Relaxed structures from a DFT study of Al on Si's site near the interface of SiO2 on the polar faces of Al0.25Ga0.75N

They can include metastable forms and reference structures, such as a clean host or a free molecule. Learned potentials proposed many of the starting structures, and made any amorphous part.

A periodic cell (Al21Ga59H6N75O73Si32, net moment 1 μB), relaxed in HSE06:
266
Lattice="11.4786 0 0 -0.4415 11.4701 0 0.8757 -0.6175 24.9292" pbc="T T T"
N 2.285 8.862 0.449
N 9.383 4.194 0.645
N 8.45 7.193 0.574
N 4.614 11.075 0.606
N 3.248 5.732 0.745
N 0.116 6.472 0.71
N 5.389 7.937 0.721
N 6.203 4.903 0.761
N 1.871 0.433 0.885
N 10.353 1.169 0.933
N 7.209 1.923 0.873
N 1.011 3.415 0.866
N 10.744 9.578 0.855
N 7.762 10.323 0.851
N 4.11 2.709 0.976
Ga 4.073 9.316 1.233
Ga 3.737 0.858 1.334
Ga 7.987 5.42 1.29
Ga 1.891 7.062 1.283
Ga 10.258 7.741 1.274
Al 1.04 10.083 1.293
Ga 6.784 0.096 1.361
Ga 8.995 2.417 1.412
Ga 11.138 4.721 1.356
Al 4.982 6.183 1.399
Ga 7.177 8.533 1.351
Al 9.469 10.875 1.425
Al 0.578 1.671 1.471
Ga 5.885 3.179 1.519
Ga 2.766 3.986 1.454
N 10.255 7.739 3.236
N 4.089 9.242 3.233
N 1.088 10 3.208
N 6.763 0.106 3.308
N 3.716 0.869 3.301
N 0.612 1.661 3.329
N 8.959 2.429 3.346
N 11.148 4.71 3.288
N 8.015 5.459 3.259
N 4.985 6.231 3.294
N 1.948 7.032 3.263
N 7.137 8.502 3.286
N 9.429 10.814 3.303
N 5.893 3.22 3.425
N 2.789 4.013 3.379
Ga 1.938 0.343 3.886
Ga 10.309 1.139 3.931
Ga 9.375 4.226 3.944
Al 6.298 4.989 3.939
Al 3.241 5.766 3.924
Ga 0.146 6.501 3.893
Ga 8.493 7.238 3.912
Al 5.401 8.003 3.885
Al 2.367 8.777 3.895
Ga 10.767 9.525 3.871
Ga 7.649 10.294 3.927
Ga 4.563 11.034 3.93
Ga 7.196 1.889 3.977
Ga 4.106 2.668 3.962
Ga 1.011 3.452 3.958
N 1.929 0.354 5.827
N 6.314 4.987 5.827
N 3.22 5.771 5.82
N 5.402 8.038 5.789
N 2.392 8.754 5.816
N 10.765 9.528 5.814
N 10.309 1.127 5.861
N 7.183 1.853 5.907
N 4.104 2.663 5.895
N 0.982 3.459 5.882
N 9.432 4.228 5.88
N 0.174 6.465 5.857
N 8.512 7.259 5.857
N 7.615 10.323 5.878
N 4.59 11.021 5.89
Al 1.917 6.997 6.431
Al 6.758 0.1 6.491
Ga 3.69 0.853 6.486
Ga 0.607 1.634 6.476
Ga 8.974 2.409 6.464
Ga 5.888 3.199 6.498
Ga 2.77 3.973 6.464
Al 11.174 4.71 6.465
Ga 8.069 5.477 6.528
Ga 4.999 6.261 6.514
Ga 10.293 7.76 6.467
Ga 7.163 8.521 6.505
Al 4.132 9.268 6.46
Ga 1.046 10.047 6.463
Ga 9.423 10.795 6.454
N 11.179 4.679 8.342
N 1.925 6.973 8.326
N 6.758 0.117 8.381
N 3.671 0.895 8.433
N 0.648 1.587 8.415
N 8.976 2.393 8.377
N 5.864 3.237 8.446
N 2.806 3.931 8.393
N 10.273 7.783 8.407
N 4.174 9.241 8.368
N 1.063 10.105 8.423
N 9.436 10.777 8.383
N 8.033 5.452 8.473
N 5.056 6.255 8.501
N 7.13 8.491 8.463
Al 4.113 2.686 8.944
Ga 0.114 6.476 8.944
Ga 2.378 8.77 8.92
Al 1.957 0.381 9.05
Ga 10.308 1.109 8.975
Ga 7.207 1.917 9.026
Ga 1.029 3.4 9.039
Ga 9.414 4.173 9.024
Ga 3.271 5.696 9.037
Ga 7.657 10.292 9.005
Ga 4.559 11.051 9.031
Al 6.318 4.961 9.144
Ga 8.511 7.249 9.108
Ga 10.773 9.548 9.082
Al 5.419 8.017 9.157
N 4.089 2.735 10.776
N 10.305 1.119 10.871
N 9.438 4.107 10.93
N 0.153 6.498 10.861
N 2.359 8.695 10.851
N 7.699 10.297 10.916
N 2.003 0.396 10.996
N 7.261 1.918 10.969
N 0.993 3.315 10.977
N 3.201 5.733 11.014
N 8.536 7.248 11.042
N 4.537 11.027 11.01
N 6.32 4.937 11.101
N 5.345 8.082 11.141
N 10.828 9.586 11.075
Al 1.872 6.961 11.186
Ga 6.798 0.116 11.522
Ga 3.818 1.009 11.511
Al 0.553 1.544 11.548
Ga 11.201 4.68 11.524
Al 9.029 2.37 11.551
Ga 5.826 3.085 11.57
Ga 2.749 3.899 11.648
Ga 1.177 10.059 11.555
Ga 9.434 10.838 11.554
Ga 8.17 5.413 11.67
Ga 10.33 7.744 11.745
Ga 7.22 8.547 11.679
Al 3.947 9.339 11.661
Ga 4.973 6.22 11.803
O 5.088 1.947 13.001
O 2.74 9.709 13.108
O 11.725 0.939 13.155
O 9.325 2.118 13.236
H 2.806 3.79 13.169
O 11.422 5.168 13.249
O 6.957 -0.079 13.286
H 10.536 7.855 13.264
O 8.745 5.272 13.368
O 7.544 8.912 13.441
O 4.974 6.037 13.622
O 9.102 11.031 13.696
Si 10.315 1.072 13.942
Si 7.519 10.401 14.031
Si 10.125 5.234 14.194
Si 5.232 2.234 14.616
O 6.421 3.361 14.733
O 3.276 7.666 14.675
Si 3.038 9.253 14.691
O 4.438 9.992 14.94
Si 4.151 6.327 14.98
O 3.753 2.68 15.081
O 10.213 3.957 15.172
O 10.139 6.51 15.214
O 3.023 5.186 15.257
O 5.619 0.981 15.539
O 10.661 1.428 15.473
O 6.961 10.472 15.554
O 1.195 3.194 15.684
Si 2.731 3.694 15.813
O 1.889 9.575 15.774
O 7.813 5.51 15.882
Si 5.411 10.891 15.861
Si 11.106 2.921 15.994
Si 7.172 4.003 16.039
O 5.079 6.522 16.328
Si 8.99 6.587 16.337
O 8.67 8.177 16.578
O 8.18 2.92 16.688
O 10.939 9.579 16.683
O 5.97 4.2 17.102
Si 1.01 9.378 17.144
O 3.074 3.665 17.368
Si 9.506 9.299 17.413
O 4.947 10.564 17.361
O 10.652 3.034 17.55
Si 5.644 5.691 17.643
O 8.627 10.642 17.657
O 9.498 6.075 17.781
O 1.219 7.936 17.87
Si 9.096 2.896 18.041
O 1.46 10.55 18.19
O 6.959 6.213 18.457
Si 3.185 4.539 18.702
O 4.466 5.526 18.72
O 8.964 1.512 18.832
O 1.911 5.507 18.824
Si 5.427 -0.452 18.91
O 9.907 8.84 18.916
Si 8.524 -0.021 18.971
O 8.551 4.057 19.029
Si 8.445 5.685 18.965
O 4.536 0.895 19.102
O 6.946 -0.062 19.189
Si 1.516 7.03 19.218
Si 1.697 -0.427 19.732
O 3.369 3.391 19.814
O 4.506 9.757 19.818
O 2.815 7.72 19.927
O 2.155 1.1 20.002
Si 3.611 1.821 20.067
O 11.198 10.874 20.135
O 11.786 6.884 20.236
Si 9.993 9.797 20.248
O 8.876 6.32 20.35
O 8.688 10.746 20.293
Si 3.321 9.05 20.671
O 2.121 10.128 20.742
Al 10.277 7.084 21.004
O 10.118 8.757 21.424
O 4.373 1.883 21.492
O 5.778 -0.265 22.128
O 3.656 8.649 22.231
Si 5.254 1.162 22.602
O 10.193 6.398 22.784
O 11.232 4.583 23.143
O 6.159 8.627 23.213
O 10.41 2.04 23.283
O 5.236 4.128 23.284
O 1.531 7.409 23.26
O 6.451 1.932 23.382
O 8.677 4.032 23.36
O 2.662 4.746 23.39
O 1.568 0.925 23.544
O 7.398 6.245 23.469
Si 2.71 8.438 23.536
Ga 6.026 10.37 23.545
O 8.213 -0.566 23.578
O 4.679 6.586 23.555
O 8.767 8.315 23.584
Ga 6.926 3.712 23.746
Ga 1.158 5.709 23.699
O 2.044 9.922 23.662
O 10.343 10.378 23.696
O 4.138 0.704 23.763
Si 10.113 3.507 23.785
Si 8.942 6.743 23.776
Ga 11.303 0.617 23.886
Si 4.138 5.082 23.878
Si 6.137 7.224 23.876
Si 8.87 9.851 24.007
Si 2.737 -0.013 24.059
H 8.014 1.273 24.78
H 1.936 2.759 24.775
H 11.572 9.04 24.764
H 5.058 2.123 24.891

A periodic cell (Al21Ga59H6N75O73Si32, charge +1), relaxed in HSE06:
266
Lattice="11.4786 0 0 -0.4415 11.4701 0 0.8757 -0.6175 24.9292" pbc="T T T"
N 2.299 8.83 0.463
N 8.473 7.178 0.569
N 4.621 11.056 0.616
N 9.387 4.147 0.73
N 0.138 6.44 0.725
N 5.413 7.926 0.724
N 6.228 4.887 0.782
N 3.281 5.714 0.75
N 1.885 0.405 0.892
N 7.218 1.893 0.906
N 1.031 3.388 0.878
N 10.761 9.544 0.879
N 7.772 10.305 0.892
N 10.373 1.129 0.981
N 4.128 2.687 0.981
Ga 4.086 9.289 1.223
Ga 3.747 0.839 1.325
Ga 11.147 4.692 1.341
Ga 8.015 5.402 1.277
Ga 1.904 7.029 1.262
Ga 10.276 7.7 1.257
Ga 7.203 8.499 1.34
Al 1.057 10.052 1.288
Ga 6.788 0.072 1.368
Ga 9.005 2.383 1.425
Ga 2.784 3.971 1.44
Al 5.007 6.17 1.395
Al 9.487 10.838 1.436
Al 0.601 1.648 1.472
Ga 5.903 3.164 1.517
N 10.272 7.715 3.248
N 4.103 9.223 3.241
N 1.102 9.979 3.22
N 6.773 0.081 3.331
N 3.726 0.85 3.308
N 0.627 1.637 3.345
N 11.167 4.688 3.308
N 8.032 5.442 3.278
N 5.001 6.215 3.303
N 1.965 7.01 3.271
N 7.154 8.479 3.296
N 9.445 10.787 3.328
N 8.975 2.397 3.384
N 5.907 3.199 3.437
N 2.806 3.993 3.382
Ga 1.954 0.318 3.88
Ga 10.327 1.111 3.931
Ga 1.031 3.433 3.948
Ga 9.391 4.206 3.93
Al 6.313 4.972 3.932
Al 3.257 5.748 3.913
Ga 0.166 6.48 3.879
Ga 8.509 7.218 3.906
Al 5.417 7.985 3.878
Al 2.383 8.753 3.889
Ga 10.785 9.494 3.864
Ga 7.661 10.267 3.922
Ga 4.571 11.011 3.926
Ga 7.205 1.866 3.976
Ga 4.119 2.65 3.952
N 1.939 0.338 5.838
N 6.324 4.97 5.834
N 3.232 5.755 5.825
N 5.414 8.024 5.796
N 2.403 8.738 5.827
N 10.776 9.511 5.826
N 10.322 1.105 5.88
N 7.194 1.836 5.92
N 4.115 2.646 5.9
N 0.996 3.439 5.889
N 9.444 4.209 5.892
N 0.187 6.451 5.869
N 8.524 7.243 5.87
N 7.629 10.305 5.892
N 4.599 11.006 5.899
Ga 2.785 3.957 6.449
Al 11.189 4.695 6.448
Al 1.931 6.983 6.422
Al 6.766 0.081 6.486
Ga 3.703 0.837 6.48
Ga 0.621 1.618 6.471
Ga 8.984 2.389 6.455
Ga 5.897 3.183 6.487
Ga 8.078 5.459 6.513
Ga 5.011 6.247 6.501
Ga 10.305 7.741 6.455
Ga 7.173 8.504 6.496
Al 4.143 9.253 6.456
Ga 1.058 10.029 6.457
Ga 9.434 10.773 6.451
N 11.188 4.667 8.344
N 1.932 6.962 8.336
N 6.767 0.104 8.386
N 3.677 0.884 8.438
N 0.653 1.577 8.426
N 8.983 2.378 8.379
N 5.869 3.224 8.446
N 2.811 3.918 8.393
N 10.279 7.775 8.419
N 4.182 9.231 8.372
N 1.066 10.094 8.434
N 9.447 10.762 8.399
N 8.039 5.442 8.475
N 5.064 6.246 8.5
N 7.138 8.481 8.473
Al 4.122 2.672 8.931
Ga 0.125 6.464 8.918
Ga 2.389 8.766 8.919
Ga 10.315 1.096 8.975
Ga 7.211 1.905 9.018
Ga 1.039 3.388 9.023
Ga 9.418 4.159 9.007
Ga 3.284 5.683 9.02
Ga 7.663 10.282 9.007
Ga 4.566 11.041 9.026
Al 1.966 0.368 9.055
Al 6.318 4.949 9.131
Ga 8.512 7.235 9.085
Ga 10.787 9.538 9.083
Al 5.423 8.007 9.153
N 4.085 2.733 10.773
N 10.306 1.109 10.875
N 9.437 4.103 10.915
N 0.151 6.501 10.854
N 2.366 8.691 10.853
N 7.705 10.291 10.921
N 2.004 0.393 11.003
N 7.261 1.916 10.966
N 0.986 3.315 10.983
N 3.202 5.722 11.009
N 8.53 7.242 11.046
N 4.539 11.026 11.009
N 6.312 4.93 11.09
N 5.348 8.079 11.144
N 10.839 9.576 11.126
Al 1.883 6.961 11.163
Ga 6.798 0.113 11.515
Ga 3.819 1.004 11.519
Al 9.028 2.365 11.545
Ga 11.189 4.676 11.513
Al 0.555 1.532 11.553
Ga 5.829 3.08 11.569
Ga 2.755 3.899 11.607
Ga 1.211 10.062 11.608
Ga 9.428 10.838 11.587
Ga 8.15 5.389 11.652
Ga 10.323 7.728 11.672
Ga 7.212 8.552 11.69
Al 3.952 9.34 11.653
Ga 4.976 6.22 11.801
O 5.07 1.96 12.998
O 2.69 9.762 13.089
O 11.721 0.936 13.161
O 9.338 2.147 13.23
H 2.753 3.769 13.153
O 11.372 5.212 13.227
O 6.953 -0.064 13.279
H 10.424 7.804 13.262
O 8.696 5.235 13.354
O 7.557 8.93 13.445
O 4.963 6.038 13.614
O 9.091 11.053 13.707
Si 10.312 1.095 13.951
Si 7.504 10.42 14.044
Si 10.076 5.248 14.177
Si 5.208 2.267 14.615
O 3.26 7.701 14.592
O 6.394 3.394 14.721
Si 3.01 9.286 14.672
O 4.41 10.03 14.901
Si 4.121 6.361 14.954
O 3.723 2.733 15.058
O 10.075 6.581 15.134
O 10.2 4.019 15.196
O 2.98 5.226 15.213
O 5.585 1.01 15.533
O 10.646 1.474 15.474
O 6.922 10.492 15.554
O 1.172 3.234 15.681
Si 2.704 3.743 15.809
O 7.771 5.577 15.835
O 1.877 9.587 15.768
Si 5.37 10.917 15.856
Si 11.087 2.962 16.01
Si 7.137 4.065 16.02
O 5.024 6.577 16.31
Si 8.939 6.66 16.296
O 8.653 8.254 16.531
O 8.157 2.999 16.674
O 10.933 9.624 16.654
O 5.931 4.266 17.076
Si 0.995 9.405 17.142
O 4.886 10.58 17.345
O 3.05 3.739 17.358
Si 9.497 9.367 17.385
O 10.624 3.074 17.557
Si 5.605 5.754 17.629
O 8.633 10.72 17.619
O 9.468 6.14 17.723
O 1.183 7.95 17.847
Si 9.059 2.962 18.038
O 1.46 10.563 18.192
O 6.934 6.284 18.412
Si 3.165 4.582 18.717
O 4.432 5.588 18.71
O 8.895 1.578 18.82
Si 5.399 -0.437 18.901
Si 8.502 0.029 18.942
O 1.873 5.535 18.86
Si 8.425 5.767 18.933
O 9.89 8.903 18.883
O 8.529 4.14 19.01
O 6.928 -0.07 19.141
O 4.535 0.924 19.099
Si 1.479 7.071 19.215
Si 1.697 -0.392 19.732
O 3.383 3.42 19.802
O 4.48 9.778 19.817
O 2.772 7.767 19.908
O 2.156 1.136 19.988
Si 3.615 1.849 20.075
O 11.191 10.92 20.114
O 11.731 6.956 20.225
Si 9.979 9.852 20.216
O 8.855 6.426 20.3
O 8.68 10.806 20.262
Si 3.297 9.076 20.68
O 2.107 10.167 20.756
Al 10.241 7.105 21.099
O 10.116 8.824 21.407
O 4.373 1.899 21.499
O 5.801 -0.245 22.124
O 3.629 8.636 22.222
Si 5.254 1.171 22.612
O 10.183 6.41 22.748
O 6.135 8.627 23.206
O 5.325 4.172 23.275
O 1.551 7.317 23.285
O 6.439 1.944 23.409
O 8.775 4.066 23.428
O 11.524 4.167 23.352
O 2.729 4.738 23.385
O 10.16 1.874 23.459
O 7.413 6.231 23.463
Si 2.706 8.376 23.542
Ga 6.037 10.368 23.538
O 8.221 -0.575 23.616
O 1.545 0.873 23.556
O 4.692 6.603 23.574
O 8.709 8.309 23.62
Ga 7.008 3.728 23.738
Ga 1.129 5.581 23.662
Si 8.983 6.724 23.733
O 2.036 9.866 23.692
O 4.125 0.673 23.75
Si 10.198 3.429 23.832
O 10.356 10.322 23.758
Ga 11.284 0.578 23.902
Si 4.187 5.082 23.87
Si 6.166 7.221 23.869
Si 8.864 9.827 24.043
Si 2.73 -0.057 24.058
H 8.063 1.252 24.81
H 1.929 2.759 24.783
H 11.581 9.012 24.788
H 5.102 2.108 24.897

A periodic cell (Al21Ga59H6N75O73Si32, net moment 1 μB), relaxed in HSE06:
266
Lattice="11.4786 0 0 -0.4415 11.4701 0 0.8757 -0.6175 24.9292" pbc="T T T"
N 2.262 8.846 0.454
N 8.438 7.216 0.557
N 4.586 11.065 0.604
N 9.359 4.169 0.697
N 3.255 5.725 0.73
N 0.111 6.454 0.711
N 5.379 7.94 0.716
N 6.202 4.901 0.763
N 7.747 10.309 0.834
N 1.842 0.413 0.879
N 10.334 1.133 0.94
N 7.187 1.908 0.879
N 0.995 3.398 0.859
N 10.72 9.569 0.851
N 4.095 2.703 0.972
Ga 4.051 9.303 1.228
Ga 6.762 0.087 1.348
Ga 3.707 0.854 1.318
Ga 11.114 4.704 1.34
Ga 7.987 5.419 1.267
Ga 1.876 7.037 1.264
Ga 10.251 7.722 1.252
Ga 7.166 8.521 1.346
Al 1.015 10.067 1.29
Ga 8.974 2.4 1.407
Ga 2.747 3.982 1.432
Al 4.978 6.178 1.389
Al 9.447 10.854 1.436
Al 0.555 1.659 1.463
Ga 5.873 3.176 1.509
N 10.239 7.73 3.227
N 4.068 9.235 3.229
N 1.066 9.99 3.206
N 6.74 0.095 3.299
N 3.692 0.863 3.291
N 0.592 1.653 3.325
N 11.133 4.701 3.287
N 7.998 5.458 3.252
N 4.969 6.226 3.288
N 1.935 7.022 3.255
N 7.117 8.496 3.281
N 9.405 10.8 3.309
N 8.939 2.415 3.35
N 5.875 3.214 3.419
N 2.771 4.008 3.365
Ga 1.916 0.335 3.874
Ga 10.287 1.133 3.918
Ga 4.086 2.666 3.943
Ga 0.994 3.448 3.943
Ga 9.357 4.219 3.923
Al 6.283 4.984 3.925
Al 3.224 5.76 3.91
Ga 0.131 6.49 3.874
Ga 8.476 7.23 3.897
Al 5.382 7.996 3.874
Al 2.346 8.766 3.884
Ga 10.747 9.51 3.862
Ga 7.622 10.285 3.918
Ga 4.54 11.028 3.915
Ga 7.175 1.881 3.964
N 1.905 0.348 5.822
N 6.291 4.982 5.818
N 3.199 5.767 5.813
N 0.156 6.461 5.848
N 8.488 7.254 5.845
N 5.379 8.034 5.782
N 2.369 8.748 5.811
N 10.741 9.523 5.81
N 10.284 1.124 5.853
N 7.158 1.849 5.898
N 4.081 2.661 5.882
N 0.963 3.456 5.873
N 9.409 4.225 5.869
N 7.587 10.318 5.869
N 4.565 11.017 5.88
Ga 8.948 2.408 6.446
Ga 2.749 3.969 6.449
Al 11.151 4.707 6.446
Al 1.895 6.993 6.42
Ga 10.269 7.747 6.444
Al 4.109 9.263 6.446
Ga 1.024 10.04 6.447
Ga 9.394 10.795 6.429
Al 6.732 0.098 6.474
Ga 3.67 0.853 6.465
Ga 0.581 1.635 6.453
Ga 5.864 3.195 6.482
Ga 8.046 5.471 6.51
Ga 4.977 6.255 6.5
Ga 7.141 8.515 6.488
N 11.154 4.68 8.33
N 1.903 6.975 8.326
N 6.73 0.118 8.365
N 3.646 0.898 8.418
N 0.616 1.595 8.395
N 8.947 2.396 8.364
N 5.837 3.234 8.437
N 2.785 3.931 8.385
N 10.242 7.769 8.386
N 7.106 8.488 8.449
N 4.148 9.238 8.36
N 1.033 10.101 8.422
N 9.398 10.783 8.36
N 8.005 5.448 8.46
N 5.032 6.252 8.493
Al 4.09 2.687 8.935
Ga 0.09 6.474 8.93
Ga 2.36 8.768 8.914
Al 1.926 0.393 9
Ga 10.278 1.113 8.951
Ga 7.18 1.916 9.013
Ga 1.005 3.406 9.018
Ga 9.387 4.174 9.007
Ga 3.248 5.695 9.028
Ga 10.717 9.539 9.023
Ga 7.622 10.291 8.982
Ga 4.536 11.051 9.008
Al 6.294 4.955 9.129
Ga 8.481 7.241 9.091
Al 5.399 8.014 9.141
N 4.062 2.727 10.776
N 10.277 1.126 10.851
N 9.412 4.112 10.918
N 0.13 6.503 10.852
N 2.328 8.716 10.876
N 7.66 10.297 10.895
N 1.958 0.405 10.952
N 7.234 1.917 10.961
N 0.972 3.326 10.959
N 3.175 5.738 11.012
N 8.508 7.239 11.029
N 10.751 9.576 11.013
N 4.514 11.032 10.982
N 6.296 4.93 11.088
N 5.33 8.079 11.119
Al 1.847 6.969 11.186
Ga 1.075 10.071 11.363
Ga 6.766 0.118 11.508
Ga 3.777 0.989 11.459
Al 0.523 1.564 11.518
Al 9.001 2.375 11.532
Ga 11.176 4.684 11.506
Ga 9.389 10.847 11.514
Ga 5.801 3.082 11.576
Ga 2.724 3.899 11.645
Ga 8.142 5.409 11.663
Ga 10.294 7.739 11.723
Ga 7.199 8.544 11.662
Al 3.955 9.343 11.675
Ga 4.957 6.221 11.778
O 5.093 1.995 13.033
O 11.72 0.989 13.137
O 9.299 2.133 13.222
H 2.782 3.772 13.168
O 11.387 5.148 13.24
H 10.519 7.871 13.238
O 3.014 9.675 13.18
O 6.92 -0.12 13.272
O 8.708 5.271 13.372
O 7.559 8.907 13.424
O 4.981 6.035 13.597
O 9.103 11.045 13.633
Si 10.304 1.091 13.909
Si 7.535 10.401 13.998
Si 10.094 5.217 14.185
Si 5.242 2.219 14.65
Si 3.172 9.212 14.742
O 6.428 3.343 14.818
O 3.284 7.614 14.771
Si 4.189 6.29 14.974
O 3.772 2.639 15.185
O 10.188 3.951 15.183
O 10.129 6.496 15.21
O 4.565 9.852 15.19
O 3.069 5.142 15.251
O 5.635 0.934 15.526
O 10.637 1.421 15.452
O 7.081 10.517 15.55
O 1.188 3.176 15.653
O 1.933 9.584 15.73
Si 2.72 3.677 15.831
O 7.833 5.472 15.949
Si 5.535 10.889 15.936
Si 11.099 2.908 15.978
Si 7.183 3.965 16.12
O 5.159 6.476 16.294
Si 9.008 6.575 16.355
O 8.714 8.179 16.596
O 10.975 9.643 16.689
O 8.185 2.876 16.777
Si 1.065 9.432 17.094
O 5.984 4.171 17.196
O 2.945 3.738 17.413
Si 9.546 9.311 17.414
O 10.683 3.017 17.547
O 5.216 10.666 17.487
Si 5.663 5.693 17.648
O 9.526 6.083 17.803
O 8.648 10.624 17.758
O 1.236 7.986 17.858
Si 9.149 2.875 18.097
O 1.587 10.583 18.131
O 6.971 6.201 18.487
Si 3.175 4.605 18.731
O 4.419 5.632 18.665
O 9.078 1.498 18.925
O 10.006 8.821 18.898
Si 5.571 -0.394 19.037
O 1.889 5.576 18.968
Si 8.464 5.684 18.976
Si 8.623 -0.031 19.101
O 8.618 4.061 19.071
O 4.669 0.951 19.183
Si 1.571 7.14 19.209
O 7.071 -0.037 19.446
Si 1.826 -0.337 19.651
O 3.486 3.472 19.823
O 2.228 1.206 19.877
O 2.809 7.845 19.945
O 4.592 9.781 19.864
O 11.316 10.926 20.013
Si 3.69 1.896 20.082
O 11.768 7.011 20.247
Si 10.183 9.808 20.17
O 8.881 6.368 20.345
O 8.85 10.675 20.381
Si 3.378 9.144 20.721
O 2.221 10.273 20.728
Al 10.256 6.966 21.152
O 10.548 8.718 21.338
O 4.337 1.929 21.552
O 5.752 -0.239 22.138
O 3.644 8.685 22.26
Si 5.223 1.177 22.644
O 10.181 6.382 22.791
O 5.327 4.208 23.246
O 1.56 7.307 23.243
O 6.158 8.638 23.197
O 11.508 4.182 23.312
O 10.146 1.897 23.415
O 6.409 1.951 23.426
O 8.75 4.071 23.389
O 2.724 4.736 23.358
O 1.519 0.88 23.519
O 7.405 6.27 23.462
O 8.77 8.347 23.473
O 8.175 -0.559 23.589
O 4.669 6.623 23.558
Si 2.681 8.389 23.554
Ga 5.993 10.373 23.555
O 10.309 10.358 23.619
Ga 6.992 3.734 23.742
Ga 1.131 5.574 23.682
Si 8.963 6.764 23.742
O 1.987 9.873 23.669
O 4.093 0.672 23.768
Si 10.178 3.448 23.807
Ga 11.254 0.596 23.89
Si 4.176 5.093 23.856
Si 6.14 7.236 23.869
Si 8.838 9.854 23.994
Si 2.687 -0.051 24.052
H 8.025 1.268 24.785
H 1.894 2.767 24.764
H 11.545 9.041 24.76
H 5.071 2.128 24.89
